Calculated properties

outward migration of sulfur at the Rh(211) stepped surface, initial state: most stable subsurface site down to 2.15 Å, final state: most stable surface site, 1.4 S atoms nm⁻² by r2SCAN+rVV10 on rescaled rev-vdW-DF2 geometries (remark: not checked against measurements; the slab may have a lower magnetic state; a host atom moved far off its site; the saddle leads to a state with a displaced host atom) -> ZPE-uncorrected overall barrier 0.21 eV
CH₃OH* → CH₃* + OH* on CO-precovered Mo(110) (7.1 CO/nm²), surface cell area 1.12 nm² by RPBE//rev-vdW-DF2 (remark: a lower path, on which other bonds change too, may exist; any barrier to entering the layer is left out) -> transition-state energy referenced to the vapor-phase reactant 1.08 eV
the reaction CH3CH2I* → C2H5* + I* on Ru(0001) precovered with 9.8 O per nm², 1.02 nm² cell by optB88-vdW//rev-vdW-DF2 (remark: the same calculation in rev-vdW-DF2 missed its lab check on clean surfaces' barriers; a structure isn't fully relaxed) -> activation barrier relative to the adsorbed reactant 0.73 eV, ΔE_TS relative to the clean surface (gas-phase reference for both) 0.71 eV
wurtzite GaN (P63mc), Mn on Ga's site next to a vacancy of N, charge -1, spin 2, about C1 symmetry, nucleus: Ga with 3 N at 1.96 to 2.00 Å, 2.82 Å from the atom with the most spin by r2SCAN on HSE06 geometries (remark: may be spin-contaminated) -> site spin magnetisation (Voronoi-cell integration) -0.032 electrons
pristine Cu(110), Cl atom (in Cl4Mo; bonded to Mo, and to 2 Cu of the surface; one of 2 alike) of the adsorbed product of the step MoCl5 → MoCl4* + Cl*, θ = 0.93 nm⁻² by r2SCAN ΔSCF on r2SCAN+rVV10 geometries (remark: not checked against measurements; the product may have lower forms) -> Cl 2p3/2 BE shift (after adding the work function of the surface without adsorbates, reference: Cl attached to H in HCl vapor) -4.08 eV, Cl 2p3/2 BE shift, initial-state part (adsorbate-free surface WF added, reference: Cl bonded to H in gas-phase HCl) 0.04 eV, electronic relaxation part of the work-function-corrected chlorine 2p3/2 XPS shift vs. Cl attached to H in HCl vapour (Φ of the adsorbate-free surface added) -4.12 eV
rutile TiO₂, Ir substitutional on Ti (Ir_{Ti}), overall spin moment 3 μB when the defect charge is +2, 2 μB when it is +1 by r2SCAN meta-GGA (remark: depends on the cell's size; such values missed their lab check) -> Franck–Condon energy E_FC in final charge state +2, from the ground-state geometry of initial charge state +1 0.69 eV, S_HR in charge state +2, from the geometry of charge state +1 11, effective vibrational energy ħΩ of the charge +2 state along the +2/+1 configuration coordinate 49 meV, Franck–Condon energy E_FC in final charge state +1, from the ground-state geometry of initial charge state +2 0.73 eV, S_HR in charge state +1, from the geometry of charge state +2 12, effective vibrational energy ħΩ of the charge +1 state along the +2/+1 configuration coordinate 49 meV
clean Si₀.₅Ge₀.₅(100)-p(2×2) with asymmetric dimers after uptake of 6.5 HF/nm², removal of one surface atom as SiF3(g), 1.23 nm² surface cell by HSE06//r2SCAN+rVV10 (remark: not checked against measurements; a rebuilt layer, which a real surface needn't reach; an upper bound; one random arrangement of the alloy) -> energy of removal at the most favourable site found, using surface ligands where any are needed 2.84 eV
gas-phase reaction Ge(C5Me5)2 → Ge(C5Me5) + C5Me5 by a collision-limit estimate on ωB97M(2)//PBE0-D3(BJ) (remark: not checked against measurements) -> log10 k_∞ (s⁻¹), upper bound, 200 °C -9.1, log10 k_∞ (s⁻¹), upper bound, 300 °C -4.0, log10 k_∞ (s⁻¹), upper bound, 400 °C -0.5